Simulation summary

orthorhombic perovskite barium metatitanate, shear strain of +2.25% between the [100] and [001] directions; AM05+U; average ε_∞: 5.409; polarization-averaged long-wavelength refractive index: 2.326 [experimental value: unstrained BaTiO3 (P4mm): electronic permittivity = 5.76 (square of refractive index); unstrained BaTiO3 (orthorhombic, Amm2): refractive index = 2.395 (at 589 nm, least principal value)]